NbMnCd2O6 (#12) by r²SCAN+U -> mean electron effective mass 0.95 electron masses
IrCoAcO6 (#149) by HSE06 -> theoretical band gap 1.6 eV
SnPd2SrSi (#129) by r²SCAN -> field gradient Vzz (Sr) 2.05 ×10²¹ V/m², field gradient's asymmetry (Sr) 0.00, quadrupole coupling size (Sr) 15.1 MHz, highest NQR line (Sr) 2.51 MHz, field gradient Vzz (Sn) -15.7 ×10²¹ V/m², field gradient's asymmetry (Sn) 0.00
Sn4PtCo (#166) by r²SCAN -> bulk modulus 107 GPa
Na3VSe4 (P-43m) by r²SCAN+rVV10 shifted to the HSE06 gap -> refractive index at long wavelengths 1.85, electronic permittivity 3.43, refractive index at 589 nm 2.05, onset of direct absorption at 1 per μm 2.78 eV, theoretical onset above band gap 0.19 eV, onset of direct absorption at 10 per μm 2.81 eV
SnLiCs2Br5 (#36) by r²SCAN+rVV10 -> volume 36 Å³ per atom
MnHg2RbCl8 (#2) by r²SCAN+U+rVV10 -> sizes of spin moments (with spin-orbit coupling, Mn) 3.74 μB
C2H5N4Cl (#4) by r²SCAN+rVV10 -> elastic constant (C44) 5.9 GPa, elastic constant (C55) 6.9 GPa, elastic constant (C66) 12.8 GPa, elastic constant (C15) 2.3 GPa, elastic constant (C25) -2.2 GPa, elastic constant (C35) 0.2 GPa
CaRh2TeO6 (R3) by r²SCAN -> theoretical least direct gap with spin-orbit coupling 1.12 eV
Y3SiTe2 (C2/c) by r²SCAN+rVV10 -> colour CIELAB (L*) 64, colour CIELAB (a*) -2, colour CIELAB (b*) -2, colour CIELAB (C*) 3
NbCu2TlS4 (#40) by r²SCAN shifted to the HSE06 gap -> theoretical onset above band gap 0.18 eV, onset of direct absorption at 10 per μm 3.08 eV, direct absorption at 589 nm 0.00 per μm, efficiency of an ideal solar cell 0.5 μm thick by direct absorption 8.9 %
C11H14N2O6S (#4) by r²SCAN+rVV10 -> field gradient Vzz (S) 3.62 ×10²¹ V/m², field gradient's asymmetry (S) 0.42, quadrupole coupling size (S) 6.08 MHz, highest NQR line (S) 3.13 MHz
TlCs2PCl6 (#225) by r²SCAN+rVV10 shifted to the HSE06 gap -> direct absorption at 589 nm 7.5 per μm, efficiency of an ideal solar cell 0.5 μm thick by direct absorption 31.5 %
RuY2Ge (#11) by r²SCAN -> interband ε2 (3 eV) 13, interband ε2 (5 eV) 7.4
Zn5Au4Ca2 (#69) by r²SCAN -> resistivity times mean free path along worst axis 15.3 ×10⁻¹⁶ Ω m²
mullite-type Mn2NdO5 by r²SCAN+U -> bulk over shear modulus 2.04, longitudinal sound speed 6.86 km/s, transverse sound speed 3.73 km/s, mean sound speed 4.16 km/s, Debye temperature 547 K, minimum lattice thermal conductivity 1.6 W/(m K)